amorphous Ga-Zn oxide (Ga:Zn = 1:2), Ga atom (neighbours O at 1.87, 1.89, 1.95 and 2.12 Å; H at 1.73 Å; nearest metal Zn at 2.69 Å; 1.73 Å from the defect) at an O vacancy holding one H (charge +1; as H on metal; the missing O was bonded to 2 Ga and 1 Zn; nearest metals Zn at 1.9 Å, Ga at 2.0 Å, Ga at 2.4 Å, Zn at 3.2 Å and Ga at 3.3 Å)
functional: HSE06 ΔSCF on r2SCAN geometries
remark: not checked against measurements; a learned potential made the glass; without the cell's charged background, about 0.2 eV higher per unit of positive charge
Ga 2p binding energy relative to the average for gallium in the defect-free film: 0.47 eV

a-InGaZnO (In:Ga:Zn = 1:3:6), nearest metal to an H on metal at interstitial H (charge -1)
functional: LAK ΔSCF on r2SCAN geometries
remark: not checked against measurements; a learned potential made the glass; without the cell's charged background, about 0.2 eV higher per unit of positive charge; some sites include a lasting rearrangement of the glass; most sites probably have a lower form
Ga 2p ⟨ΔEb⟩ over 8 Ga sites (zero at the mean Ga binding energy of the film without defects): -0.19 eV
min. ΔBE(Ga 2p) (8 Ga sites, vs. mean Ga BE of the defect-free film): -0.47 eV
Ga 2p core-level binding energy shift relative to the Ga average in the defect-free film (maximum over 8 sites where the atom is Ga): 0.22 eV
Zn 2p ⟨ΔEb⟩ over 23 Zn sites (zero at the mean Zn binding energy of the film without defects): 0.09 eV
min. ΔBE(Zn 2p) (23 Zn sites, vs. mean Zn BE of the defect-free film): -0.39 eV
Zn 2p core-level binding energy shift relative to the Zn average in the defect-free film (maximum over 23 sites where the atom is Zn): 0.79 eV

amorphous In-Ga oxide (In:Ga = 1:5), Ga atom (with a share of the trapped electrons; neighbours O at 1.90, 1.91 and 1.95 Å; nearest metal Ga at 2.50 Å; 1.36 Å from the defect) at an O vacancy (charge 0; the missing O was bonded to 3 Ga; nearest metals Ga at 1.4 Å, Ga at 1.8 Å, Ga at 2.2 Å, Ga at 3.4 Å and Ga at 3.4 Å)
functional: r2SCAN ΔSCF
remark: not checked against measurements; a learned potential made the glass
Ga 2p binding energy relative to the average for gallium in the defect-free film: -0.43 eV

amorphous InGaZnO4 capped with amorphous SiO2, Ga atom (bonded to 3 O at 1.85 to 1.94 Å and 2 Zn at 2.74 to 2.79 Å; 1.6 Å from the defect's centre; 2.8 Å into the amorphous InGaZnO4 from the interface) at an O vacancy (charge 0; 2.2 Å into the amorphous InGaZnO4 from the interface) in a stack
functional: r2SCAN ΔSCF on HSE06 geometries
remark: atoms' shifts narrowly missed their lab check; one small model of the interface
Ga 2p core-electron binding energy shift (ΔCEBE), zeroed at the interior average of the amorphous InGaZnO4 film without the defect: -0.04 eV

amorphous In-Ga-Zn oxide (In:Ga:Zn = 2:3:1), Ga atom (neighbours O at 1.88, 1.95, 1.97 and 2.03 Å; H at 1.58 Å; nearest metal Ga at 2.99 Å; 1.58 Å from the defect) at an O vacancy holding two H (charge 0; as two H on metals; the missing O was bonded to 1 In, 2 Ga and 1 Zn; nearest metals Ga at 2.0 Å, Ga at 2.2 Å, In at 2.3 Å, Zn at 2.8 Å and Ga at 3.4 Å)
functional: r2SCAN ΔSCF
remark: not checked against measurements; a learned potential made the glass
Ga 2p binding energy relative to the average for gallium in the defect-free film: -0.31 eV

a-InGaZnO (In:Ga:Zn = 3:2:1), Ga atom (with a share of the trapped electrons; neighbours O at 1.86, 1.88 and 1.95 Å; nearest metal Ga at 2.60 Å; 1.54 Å from the defect) at an O vacancy (charge 0; the missing O was bonded to 1 In and 2 Ga; nearest metals Ga at 1.5 Å, Ga at 1.7 Å, In at 2.7 Å, Ga at 3.3 Å and Zn at 3.6 Å)
functional: r2SCAN ΔSCF
remark: not checked against measurements; a learned potential made the glass
Ga 2p binding energy relative to the average for gallium in the defect-free film: -0.68 eV

amorphous Ga-Zn mixed oxide with a molar Ga-to-Zn ratio of 1:1, Ga atom (neighbours O at 1.83, 1.88 and 1.90 Å; H at 1.56 Å; nearest metal Zn at 3.03 Å; 1.56 Å from the defect) at interstitial H (charge -1; as H on metal; nearest metals Ga at 1.6 Å, Zn at 2.1 Å, Ga at 2.9 Å, Zn at 3.0 Å and Zn at 3.3 Å)
functional: r2SCAN ΔSCF
remark: not checked against measurements; a learned potential made the glass; usually not the lowest form at this charge; without the cell's charged background, about 0.2 eV higher per unit of positive charge
Ga 2p binding energy relative to the average for gallium in the defect-free film: -0.30 eV

zinc-blende GaP (F-43m), Cd on Ga's site next to a vacancy of Ga, charge -2, atom: Ga with 4 P at 2.36 to 2.63 Å, 3.5 Å from the defect
functional: PBEsol ΔSCF on r2SCAN geometries
remark: such values missed their lab check, which had only other elements; one k-point can split like atoms by about 0.3 eV
Ga 2p core-electron binding energy shift (ΔCEBE) relative to the pristine lattice: -0.25 eV

amorphous Al2O3 on β-Ga2O3(-201), Ga atom (bonded to 4 O at 1.82 to 1.89 Å; 3.3 Å from the defect's centre; 0.5 Å into the amorphous Al2O3 from the interface) at an O vacancy with added 2 H (charge +4; 2.5 Å into the β-Ga2O3 from the interface) in a stack
functional: HSE06 ΔSCF
remark: atoms' shifts narrowly missed their lab check; one small model of the interface; the glass has partly ordered; includes a wider rearrangement of the stack; atoms move off their sites; the passivant doesn't stay bonded at the defect
Ga 2p BE shift vs. the same atom without the defect: 1.56 eV

amorphous Ga-Zn mixed oxide with a molar Ga-to-Zn ratio of 5:1, Ga atom (with a share of the trapped electrons; neighbours O at 1.90, 1.93 and 2.05 Å; nearest metal Ga at 2.49 Å; 1.74 Å from the defect) at an O vacancy (charge 0; the missing O was bonded to 3 Ga; nearest metals Ga at 1.5 Å, Ga at 1.7 Å, Ga at 2.4 Å, Ga at 3.1 Å and Ga at 3.4 Å)
functional: r2SCAN ΔSCF
remark: not checked against measurements; a learned potential made the glass
Ga 2p binding energy relative to the average for gallium in the defect-free film: -0.25 eV

(0001) GaN capped with Al2O3, Ga atom (bonded to 1 H at 1.64 Å and 3 N at 1.94 to 1.97 Å; bonded to the added H; 0.9 Å into the GaN from the interface at the Ga face (0001) of GaN) at an O vacancy with added 2 H (charge 0; 0.7 Å into the amorphous Al2O3 from the interface at the Ga face (0001) of GaN) in a stack
functional: r2SCAN ΔSCF on HSE06 geometries
remark: atoms' shifts narrowly missed their lab check; one small model of the interface; the glass has partly ordered
Ga 2p BE shift vs. the same atom without the defect: 0.04 eV

amorphous In-Ga mixed oxide with a molar In-to-Ga ratio of 3:1, metal with a share of the trapped electrons at interstitial H (charge -1; with two electrons trapped on metals)
functional: LAK ΔSCF on r2SCAN geometries
remark: not checked against measurements; a learned potential made the glass; without the cell's charged background, about 0.2 eV higher per unit of positive charge; some sites may ionize in a larger cell; some sites aren't minima in HSE06; some sites include a lasting rearrangement of the glass; most sites are probably less stable than at charge +1
Ga 2p ⟨ΔEb⟩ over 8 Ga sites (zero at the mean Ga binding energy of the film without defects): -0.50 eV
min. ΔBE(Ga 2p) (8 Ga sites, vs. mean Ga BE of the defect-free film): -0.93 eV
Ga 2p core-level binding energy shift relative to the Ga average in the defect-free film (maximum over 8 sites where the atom is Ga): -0.20 eV

amorphous Ga-Zn oxide (Ga:Zn = 1:5), Ga atom (neighbours O at 1.84, 1.86, 1.88 and 1.88 Å; nearest metal Zn at 2.95 Å), defect-free, quenched sample 4
functional: r2SCAN ΔSCF
remark: not checked against measurements; a learned potential made the glass
Ga 2p binding energy relative to the average for gallium in the defect-free film: 0.16 eV

amorphous Ga-Zn oxide (Ga:Zn = 2:1), metal with a share of the trapped electrons at an O vacancy holding one H (charge -1; with two electrons trapped on metals)
functional: LAK ΔSCF on r2SCAN geometries
remark: not checked against measurements; a learned potential made the glass; without the cell's charged background, about 0.2 eV higher per unit of positive charge; some sites may ionize in a larger cell; some sites include a lasting rearrangement of the glass
Ga 2p ⟨ΔEb⟩ over 40 Ga sites (zero at the mean Ga binding energy of the film without defects): -0.59 eV
min. ΔBE(Ga 2p) (40 Ga sites, vs. mean Ga BE of the defect-free film): -1.08 eV
Ga 2p core-level binding energy shift relative to the Ga average in the defect-free film (maximum over 40 sites where the atom is Ga): -0.18 eV
Ga 2p core-level binding energy shift relative to the Ga average in the defect-free film, averaged over the 3 sites bonded to 2 O and 1 H: -0.37 eV
mean Ga 2p binding energy of the 32 sites bound to 3 O minus that of all Ga atoms in the defect-free film: -0.62 eV
Ga 2p core-level binding energy shift relative to the Ga average in the defect-free film, averaged over the 3 sites bonded to 3 O and 1 H: -0.42 eV

non-crystalline Ga2O3, Ga atom (neighbours O at 1.89, 1.93, 1.96 and 2.01 Å; H at 1.66 Å; nearest metal Ga at 2.68 Å; 1.66 Å from the defect) at interstitial H (charge -1; as H on metal; nearest metals Ga at 1.7 Å, Ga at 1.9 Å, Ga at 2.8 Å, Ga at 3.2 Å and Ga at 3.3 Å)
functional: HSE06 ΔSCF on r2SCAN geometries
remark: not checked against measurements; a learned potential made the glass; usually not the lowest form at this charge; without the cell's charged background, about 0.2 eV higher per unit of positive charge
Ga 2p binding energy relative to the average for gallium in the defect-free film: -0.49 eV

a-InGaZnO (In:Ga:Zn = 1:4:1), Ga atom (neighbours O at 1.87, 1.88, 1.94 and 2.22 Å; H at 1.73 Å; nearest metal Zn at 2.99 Å; 1.73 Å from the defect) at an O vacancy holding two H (charge +2; as one H on metal and a hydroxyl; the missing O was bonded to 1 In, 1 Ga and 1 Zn; nearest metals Ga at 2.0 Å, In at 2.2 Å, Zn at 2.2 Å, Ga at 3.2 Å and Ga at 3.8 Å)
functional: LAK ΔSCF on r2SCAN geometries
remark: not checked against measurements; a learned potential made the glass; without the cell's charged background, about 0.2 eV higher per unit of positive charge
Ga 2p binding energy relative to the average for gallium in the defect-free film: 0.49 eV

a-InGaZnO (In:Ga:Zn = 2:1:1), Ga atom (with a share of the trapped electrons; neighbours O at 1.96, 2.00, 2.03 and 2.22 Å; nearest metal Ga at 2.48 Å; 1.63 Å from the defect) at an O vacancy holding one H (charge -1; as H on metal; the missing O was bonded to 1 In, 2 Ga and 1 Zn; nearest metals Ga at 1.6 Å, Ga at 1.6 Å, Zn at 2.1 Å, In at 2.1 Å and In at 3.7 Å)
functional: LAK ΔSCF on r2SCAN geometries
remark: not checked against measurements; a learned potential made the glass; it may ionize in a larger cell; metals trap two of the electrons, and in HSE06 such forms are almost never as stable as charge +1; without the cell's charged background, about 0.2 eV higher per unit of positive charge
Ga 2p binding energy relative to the average for gallium in the defect-free film: -0.14 eV

amorphous In-Ga mixed oxide with a molar In-to-Ga ratio of 1:1, Ga atom (with a share of the trapped electrons; neighbours O at 1.89 and 2.03 Å; H at 1.70 Å; nearest metal In at 2.64 Å; 1.53 Å from the defect) at an O vacancy holding one H (charge -1; as H on metal; the missing O was bonded to 3 In and 1 Ga; nearest metals Ga at 1.5 Å, In at 2.4 Å, In at 2.4 Å, In at 2.5 Å and Ga at 3.6 Å)
functional: LAK ΔSCF on r2SCAN geometries
remark: not checked against measurements; a learned potential made the glass; it may ionize in a larger cell; metals trap two of the electrons, and in HSE06 such forms are almost never as stable as charge +1; without the cell's charged background, about 0.2 eV higher per unit of positive charge
Ga 2p binding energy relative to the average for gallium in the defect-free film: -0.22 eV

amorphous In-Ga mixed oxide with a molar In-to-Ga ratio of 2:1, metal atom (of those within 4 Å) whose 1s level changes most at an O vacancy (charge +2)
functional: r2SCAN ΔSCF
remark: not checked against measurements; a learned potential made the glass; without the cell's charged background, about 0.2 eV higher per unit of positive charge; some sites aren't minima in HSE06; some sites include a lasting rearrangement of the glass
Ga 2p ⟨ΔEb⟩ over 14 Ga sites (zero at the mean Ga binding energy of the film without defects): 0.25 eV
min. ΔBE(Ga 2p) (14 Ga sites, vs. mean Ga BE of the defect-free film): -0.19 eV
Ga 2p core-level binding energy shift relative to the Ga average in the defect-free film (maximum over 14 sites where the atom is Ga): 0.63 eV

amorphous InGaZnO4, Ga atom (with a share of the trapped electrons; neighbours O at 1.85, 1.85 and 2.03 Å; nearest metal Ga at 2.49 Å; 1.55 Å from the defect) at an O vacancy holding one H (charge -1; as H on metal; the missing O was bonded to 2 Ga and 1 Zn; nearest metals Ga at 1.5 Å, Ga at 1.5 Å, Zn at 2.0 Å, Zn at 3.8 Å and In at 3.8 Å)
functional: LAK ΔSCF on r2SCAN geometries
remark: not checked against measurements; a learned potential made the glass; metals trap two of the electrons, and in HSE06 such forms are almost never as stable as charge +1; without the cell's charged background, about 0.2 eV higher per unit of positive charge
Ga 2p binding energy relative to the average for gallium in the defect-free film: -0.56 eV

amorphous In-Ga mixed oxide with a molar In-to-Ga ratio of 1:2, Ga atom (neighbours O at 1.79, 1.86, 1.87 and 1.91 Å; nearest metal Ga at 3.20 Å; 2.1 Å from the defect) at an O vacancy (charge +2; the missing O was bonded to 3 Ga; nearest metals Ga at 1.9 Å, Ga at 2.1 Å, Ga at 2.4 Å, Ga at 3.1 Å and In at 3.3 Å)
functional: HSE06 ΔSCF on r2SCAN geometries
remark: not checked against measurements; a learned potential made the glass; without the cell's charged background, about 0.2 eV higher per unit of positive charge
Ga 2p binding energy relative to the average for gallium in the defect-free film: 0.23 eV

ordered Hf0.5Zr0.5O2 (Pc), nearest-neighbor Ga_Hf–La_Hf pair, polar orthorhombic phase, Hf and Zr in alternate (001) planes, charge -2, atom: Ga with 5 O at 1.91 to 2.29 Å, part of the defect
functional: PBEsol ΔSCF on r2SCAN geometries
remark: such values missed their lab check, which had only other elements
Ga 2p BE shift referenced to the gallium-on-hafnium defect with charge -1: -0.06 eV

a-InGaZnO (In:Ga:Zn = 1:2:1), Ga atom (with a share of the trapped electrons; neighbours O at 1.90, 1.93, 2.12 and 2.31 Å; nearest metal Ga at 2.70 Å; 1.53 Å from the defect) at an O vacancy (charge 0; the missing O was bonded to 1 In and 2 Ga; nearest metals Ga at 1.5 Å, Ga at 1.6 Å, In at 2.3 Å, Zn at 2.9 Å and Zn at 2.9 Å)
functional: LAK ΔSCF on r2SCAN geometries
remark: not checked against measurements; a learned potential made the glass
Ga 2p binding energy relative to the average for gallium in the defect-free film: -0.29 eV

amorphous InGa3Zn2O8 capped with amorphous Al2O3, Ga atom (bonded to 5 O at 1.86 to 2.04 Å; 2.8 Å from the defect's centre; 1.0 Å into the amorphous InGa3Zn2O8 from the interface) at interstitial O (charge 0; 0.9 Å into the amorphous InGa3Zn2O8 from the interface) in a stack
functional: PBEsol ΔSCF on HSE06 geometries
remark: atoms' shifts narrowly missed their lab check; one small model of the interface
Ga 2p core-electron binding energy shift (ΔCEBE), zeroed at the interior average of the amorphous InGa3Zn2O8 film without the defect: 0.31 eV
ΔE_init(Ga 2p) relative to the mean binding energy inside defect-free a-InGa3Zn2O8: 0.21 eV
screening contribution to the Ga 2p binding-energy shift with respect to the average inside the a-InGa3Zn2O8 without the defect: 0.10 eV

amorphous In-Ga-Zn oxide (In:Ga:Zn = 1:3:2), Ga atom (with a share of the trapped electrons; neighbours O at 1.84, 1.89 and 1.91 Å; nearest metal In at 2.70 Å; 1.37 Å from the defect) at an O vacancy with one H 3.8 Å away (charge -1; as H on metal; the missing O was bonded to 3 Ga; the metals nearest to the vacant site are Ga at 1.4 Å, In at 2.1 Å, Zn at 2.4 Å, Ga at 3.3 Å and Ga at 3.4 Å)
functional: LAK ΔSCF on r2SCAN geometries
remark: not checked against measurements; a learned potential made the glass; metals trap two of the electrons, and in HSE06 such forms are almost never as stable as charge +1; without the cell's charged background, about 0.2 eV higher per unit of positive charge
Ga 2p binding energy relative to the average for gallium in the defect-free film: -0.67 eV

amorphous In-Ga-Zn oxide (In:Ga:Zn = 1:1:2), Ga atom (with a share of the trapped electrons; neighbours O at 1.84, 1.98 and 1.98 Å; nearest metal Ga at 2.48 Å; 1.42 Å from the defect) at an O vacancy with one H 2.1 Å away (charge -1; as H on metal; the missing O was bonded to 2 Ga and 1 Zn; the metals nearest to the vacant site are Ga at 1.4 Å, Ga at 1.4 Å, Zn at 2.1 Å, In at 3.1 Å and Zn at 3.1 Å)
functional: r2SCAN ΔSCF
remark: not checked against measurements; a learned potential made the glass; metals trap two of the electrons, and in HSE06 such forms are almost never as stable as charge +1; without the cell's charged background, about 0.2 eV higher per unit of positive charge
Ga 2p binding energy relative to the average for gallium in the defect-free film: -0.24 eV

a-InGaZnO (In:Ga:Zn = 3:1:1), Ga atom (neighbours O at 1.80, 1.82, 1.84 and 1.85 Å; nearest metal In at 3.03 Å), melt-quench model no. 5, without defects
functional: r2SCAN ΔSCF
remark: not checked against measurements; a learned potential made the glass
Ga 2p binding energy relative to the average for gallium in the defect-free film: -0.05 eV

Al2O3 on Al0.25Ga0.75N(0001), Ga atom (bonded to 3 N at 1.87 to 1.89 Å and 1 H at 1.91 Å; bonded to the added H; 3.5 Å into the Al0.25Ga0.75N from the interface at the N face (000-1) of Al0.25Ga0.75N) at interstitial H (charge +1; 5.4 Å into the Al0.25Ga0.75N from the interface at the N face (000-1) of Al0.25Ga0.75N) in a stack
functional: PBEsol ΔSCF on HSE06 geometries
remark: atoms' shifts narrowly missed their lab check; one small model of the interface; the glass has partly ordered
Ga 2p BE shift vs. the same atom without the defect: 1.23 eV
initial-state term of ΔEB(Ga 2p) relative to the same atom in the defect-free model: 1.33 eV
final-state contribution to the Ga 2p core-level shift relative to the same atom without the defect: -0.10 eV

a-InGaZnO (In:Ga:Zn = 2:1:2), metal with a share of the trapped electrons at interstitial H (charge -1; with two electrons trapped on metals)
functional: HSE06 ΔSCF on r2SCAN geometries
remark: not checked against measurements; a learned potential made the glass; without the cell's charged background, about 0.2 eV higher per unit of positive charge; some sites may ionize in a larger cell; most sites include a lasting rearrangement of the glass; most sites are probably less stable than at charge +1
Ga 2p ⟨ΔEb⟩ over 4 Ga sites (zero at the mean Ga binding energy of the film without defects): -0.42 eV
min. ΔBE(Ga 2p) (4 Ga sites, vs. mean Ga BE of the defect-free film): -0.85 eV
Ga 2p core-level binding energy shift relative to the Ga average in the defect-free film (maximum over 4 sites where the atom is Ga): -0.19 eV

(1-100) GaN capped with SiO2, Ga atom (bonded to 1 O at 1.84 Å and 2 N at 1.85 Å; 2.0 Å from the defect's centre; 1.1 Å into the GaN from the interface) at an N vacancy (charge +3; 0.6 Å into the GaN from the interface) in a stack
functional: HSE06 ΔSCF
remark: atoms' shifts narrowly missed their lab check; one small model of the interface; includes a wider rearrangement of the stack; atoms move off their sites; not converged with the cell's size
Ga 2p core-level shift (CLS) from the mean binding energy inside the GaN in the absence of the defect: 2.36 eV

amorphous In3GaZn2O8 capped with amorphous Al2O3, Ga atom (bonded to 4 O at 1.81 to 1.87 Å; 3.4 Å from the defect's centre; 0.2 Å into the amorphous In3GaZn2O8 from the interface) at an O vacancy with added NH (charge +3; spin moment 1 μB; 1.0 Å into the amorphous In3GaZn2O8 from the interface) in a stack
functional: r2SCAN ΔSCF on HSE06 geometries
remark: atoms' shifts narrowly missed their lab check; one small model of the interface; the mean of any spin-split line; includes a wider rearrangement of the stack; atoms move off their sites
Ga 2p BE shift vs. the same atom without the defect: 0.64 eV

amorphous In-Ga-Zn oxide (In:Ga:Zn = 1:1:4), Ga atom (neighbours O at 1.83, 1.85 and 1.88 Å; H at 1.63 Å; nearest metal Zn at 2.96 Å; 1.63 Å from the defect) at an O vacancy holding two H (charge +2; as one H on metal and a hydroxyl; the missing O was bonded to 1 In, 1 Ga and 2 Zn; nearest metals Ga at 1.9 Å, Zn at 2.0 Å, In at 2.6 Å, Ga at 3.3 Å and Zn at 3.5 Å)
functional: HSE06 ΔSCF on r2SCAN geometries
remark: not checked against measurements; a learned potential made the glass; the structure isn't a minimum in HSE06; without the cell's charged background, about 0.2 eV higher per unit of positive charge
Ga 2p binding energy relative to the average for gallium in the defect-free film: 0.45 eV